Simulation summary

formula & space group & system & functional & remark & result \\
\hline
Li2CdSnBr6 & R3 & +0.75% biaxial strain in the (10-10) plane & DFT-HSE06 & - & lattice parameter c 19.50 Å; calculated density 4.275 g/cm^3; mean nearest-neighbour (NN) spacing 2.739 Å; shortest Cd–X distance (X in the first shell) 2.765 Å; distance from Cd to its farthest first-shell neighbor 2.854 Å; ε$_{zz}$ (z normal to the (10$\bar{1}$0) plane) -0.700 % \\
InTlAl3Sb5 & Imm2 & - & DFT-PBEsol & - & Hill shear modulus 24.19 GPa; aggregate Young's modulus Y (VRH) 62.04 GPa; Voigt-Reuss-Hill Poisson ratio ν$_{VRH}$ 0.282; polycrystalline longitudinal sound velocity 3.876 km/s; v$_t$ (polycrystal) 2.135 km/s \\
hexagonal Zr$_3$Cu$_4$Si$_2$ & P$\bar{6}$2m & same cell size and shape as Zr$_3$Cu$_4$Ge$_2$ & DFT-HSE06 & - & computed band-gap energy 0.0 eV \\
BeCu2Cl4 & I-42m & - & DFT-PBEsol & without LO-TO splitting & highest optical phonon frequency at Γ 538 1/cm \\